With r²SCAN, we obtain for Ag7Ga5 in #12 a ħω_p (intraband, unscreened) of 6.20 eV, a smallest eigenvalue of the unscreened plasma frequency tensor of 5.89 eV, a lowest plasmon energy of 10.95 eV, a −Re(ε)/Im(ε) at a wavelength of 633 nm of 0.95, a solar absorptance at zero transmittance of 21 % and a daylight transmission at 10 nm thickness of 18 %. With r2SCAN shifted to the HSE06 gap, we obtain for Zn2MnPN4 in I-42m a long-wavelength refractive index of 2.86, an optical permittivity ε_opt of 8.15, an index of refraction at 589 nm of 2.07, a birefringence Δn at long wavelengths of 0.578, an optical birefringence at 589 nm of 1.130 and a direct absorption edge (α = 1 μm⁻¹) of 1.29 eV. With r²SCAN, we obtain for SrMnFeP2 in #119 a magnitude of CQ(Mn) of 28.4 MHz, a frequency of the uppermost Mn NQR line of 8.51 MHz, an EFG Vzz (Fe) of 1.50 ×10²¹ V/m², an EFG asymmetry (Fe) of 0.00, an EFG Vzz (P) of 0.85 ×10²¹ V/m² and an EFG asymmetry (P) of 0.21. Calculations on Sr3SF3 in #148 with r²SCAN yield an EFG Vzz (Sr) of 2.42 ×10²¹ V/m², an EFG asymmetry (Sr) of 0.46, a magnitude of CQ(Sr) of 17.8 MHz, a frequency of the uppermost Sr NQR line of 2.92 MHz, an EFG Vzz (S) of 0.91 ×10²¹ V/m² and an EFG asymmetry (S) of 0.00. Calculations on CaAg4In in #216 with r²SCAN yield an interband ε2 at 0.5 eV of 103, an interband ε2 at 0.75 eV of 13, an interband ε2 at 1 eV of 6.1, an interband ε2 at 1.25 eV of 25, an interband ε2 at 1.5 eV of 38 and an interband ε2 at 2 eV of 23. With r²SCAN, we obtain for Sr2MnCu3As4 in #115 a plasma frequency of 4.28 eV, a root-mean-square Fermi velocity of 9.73 ×10⁵ m/s, a ρ·λ of 29.0 ×10⁻¹⁶ Ω m², a minimum plasma energy ħω_p of 0.35 eV, a maximum Drude plasma frequency of 5.23 eV and a figure of merit ρλ along the optimal transport axis of 19.4 ×10⁻¹⁶ Ω m². With r2SCAN+U, we obtain for MgGe4V2O12 in #1 an EFG Vzz (Mg) of 1.46 ×10²¹ V/m², an EFG asymmetry (Mg) of 0.54, a magnitude of CQ(Mg) of 7.03 MHz and a frequency of the uppermost Mg NQR line of 2.01 MHz. With r²SCAN, we obtain for Ga3Sn5F19 in #108 an average Bader volume of Ga of 6.6 Å³, an average Bader volume of Sn of 21.5 Å³ and an average Bader volume of F of 14.4 Å³. With r2SCAN+U, we obtain for LaU2O7 in #11 an average Bader volume of La of 17.3 Å³, an average Bader volume of U of 14.4 Å³ and an average Bader volume of O of 12.9 Å³. Calculations on MgV6O15 in #1 with r2SCAN+U yield a single-crystal elastic constant C11 of 250 GPa, a single-crystal elastic constant C12 of 69.3 GPa, a single-crystal elastic constant C13 of 64.3 GPa, a single-crystal elastic constant C22 of 124 GPa, a single-crystal elastic constant C23 of 48.5 GPa and a single-crystal elastic constant C33 of 154 GPa. With r²SCAN, we obtain for Ca2YCu4Ge4 in #71 a Ge 4p orbital occupancy per atom of 3.6 and a centroid of the occupied Ge 4p PDOS (EF = 0) of -2.45 eV. With r²SCAN, we obtain for Ca11Si4O18S in #139 a density of 3.02 g/cc. Experimentally, Ca11Si4O18S (jasmundite, I-4m2) has a density of 3.03 g/cm³ (natural mineral, minor Al, Fe, Mg). Calculations on BaPdSnSb in #63 with r2SCAN+rVV10 yield a width of the photon-energy range with hyperbolic dispersion of 0.00 eV and an avg. Im ε_inter for λ from 800 to 2500 nm of 27. With r²SCAN, we obtain for Ba2AgAu2 in #71 a σ_abs/V for a small spherical nanoparticle in water at λ = 400–700 nm of 29 μm²/μm³ and a σ_abs/V for a small spherical nanoparticle in water at λ = 700–1350 nm of 7.8 μm²/μm³. Calculations on Ti3Co4Ge2Si2 in Immm with r²SCAN yield a single-crystal elastic constant C11 of 276 GPa, a single-crystal elastic constant C12 of 126 GPa, a single-crystal elastic constant C13 of 89.3 GPa, a single-crystal elastic constant C22 of 311 GPa, a single-crystal elastic constant C23 of 101 GPa and a single-crystal elastic constant C33 of 344 GPa. With r²SCAN, we obtain for TlPu2O2 in I4/mmm a volume of 21 Å³ per atom. Calculations on BiCoO(PO4) in #14 with r2SCAN+U yield a me* (DOS) of 21 mₑ, an effective density of states in the conduction band at 300 K of 2.4e+21 cm⁻³, an energy offset of the next same-spin conduction band of 0.00 eV, a hole mass of 13 mₑ, a density-of-states mass md* for holes of 13 mₑ and an effective density of states in the valence band at 300 K of 1.1e+21 cm⁻³. Calculations on Eu2OsH6 in Fm-3m with HSE06 yield a computed band gap Eg of 2.1 eV. Calculations on Rb2TcOCl5 in #107 with r2SCAN+rVV10 yield a me* in the ab plane of 6.2 mₑ and a c-axis electron effective mass of 3.5 mₑ. With r²SCAN, we obtain for Li2CaSi in #59 a plasma frequency of 1.33 eV, a root-mean-square Fermi velocity of 3.53 ×10⁵ m/s, a ρ·λ of 105 ×10⁻¹⁶ Ω m², a minimum plasma energy ħω_p of 1.11 eV, a maximum Drude plasma frequency of 1.55 eV and a figure of merit ρλ along the optimal transport axis of 68.8 ×10⁻¹⁶ Ω m². With r2SCAN+rVV10, we obtain for C32H32N2 in #2 an average net Bader charge per C atom of 0.05 e, an average net Bader charge per H atom of 0.03 e and an average net Bader charge per N atom of -1.27 e. With r²SCAN, we obtain for Pd2Pt3Ga8 in #65 a Ga 4p orbital occupancy per atom of 2.0 and a centroid of the occupied Ga 4p PDOS (EF = 0) of -4.24 eV. With r²SCAN, we obtain for Ti2Nb4In3C3 in #15 a Fermi-level DOS projected onto Ti 3d orbitals (per eV per Ti atom) of 0.60, a Fermi-level DOS projected onto Nb 4d orbitals (per eV per Nb atom) of 0.55, a Fermi-level DOS projected onto In 5s orbitals (per eV per In atom) of 0.007, a Fermi-level DOS projected onto In 5p orbitals (per eV per In atom) of 0.13 and a Fermi-level DOS projected onto C 2p orbitals (per eV per C atom) of 0.052. Calculations on Zr2CrPd in P4/mmm with r²SCAN yield an interband ε2 at 0.5 eV of 42, an interband ε2 at 0.75 eV of 29, an interband ε2 at 1 eV of 38, an interband ε2 at 1.25 eV of 31, an interband ε2 at 1.5 eV of 26 and an interband ε2 at 2 eV of 22.